## monoclinic MgCd$_{3}$Se$_{4}$ (space group P2$_{1}$/m)
r2SCAN results
mean distance from the Se site to its 6 nearest neighbours: 2.821 Å

## monoclinic BiSb$_{3}$Se$_{6}$ (space group C2/c)
PBEsol results
mean distance from the Se site to its 6 nearest neighbours: 2.955 Å

## monoclinic Hf$_{2}$TeSeH$_{2}$Br$_{2}$ (space group Pm)
HSE06+D3 results
mean distance from the Se site to its 6 nearest neighbours: 2.689 Å